Calculated properties

Task: estimate the r2SCAN+rVV10//rev-vdW-DF2 result for the reaction C2H6* → 2 CH3* on Ru(10-15) (remark: not checked against measurements).
Answer: reaction energy (each species adsorbed separately) -0.66 eV

Q: What does r2SCAN meta-GGA give for an additional Ru atom in organosilicate glass (SiCOH) with a 25% fraction of CH₂ bridging groups (in the -1 charge state, mean over the most stable site of each cell) (remark: this method missed its lab check; the glass is a bond-switching model)?
A: The distance from Ru to its nearest atom is 1.73 Å.

Task: estimate the B3LYP-D4/C-PCM result for the transition state in the aqueous oxidation of the Ge-H bond of GeH2(SiH3)-H (a cluster model of SiGe) by HO2⁻ (3 further explicit waters, etchant at 1 mol/L, one-step oxidation; at this point: Ge-O forms, H-O forms, Ge-H breaks and O-O breaks).
Answer: Ge-H distance (bond to the leaving group) 1.663 Å, magnitude of the imaginary frequency 785 cm-1, Ge-O distance (forming bond) 2.760 Å and angle between the forming bond and the bond to the leaving group 18 degrees

Q: What does transition-state theory on rev-vdW-DF2//r2SCAN+rVV10 give for tetrakis(dimethylamido)hafnium adsorbed on a full inhibitor layer of aniline (bound by aniline + OH* → C6H6N* + H2O; 2.7 per nm²) on native oxide of molybdenum, modeled as amorphous MoO₃ with 4.1 OH per nm² (cell footprint 1.46 nm²) (remark: not checked against measurements; one patch of a glass that a learned potential made; with estimated vibrations)?
A: The Arrhenius activation energy of molecular desorption (250 °C) is 1.37 eV, the log10 of the rate constant of molecular desorption in s⁻¹ (150 °C) is 4.0, the log10 of the rate constant of molecular desorption in s⁻¹ (250 °C) is 7.2 and the log10 of the rate constant of molecular desorption in s⁻¹ (350 °C) is 9.3.